AlB₂Sb₃ in Fmm2; HSE06 hybrid DFT; calculated bandgap 0.00 eV
V2H in I41/amd, -3% biaxial strain in the (001) plane; LAK; calculated bandgap 0.00 eV; vs experimental value: unstrained VH0.5 (alloy): band gap 0 eV (a metal, no gap)
Ga₂SeS, two-dimensional crystal, -0.5% in-plane biaxial strain; RPBE; calculated bandgap 2.05 eV
BiSbTe₃ in R3m; r²SCAN+rVV10; calculated bandgap 0.46 eV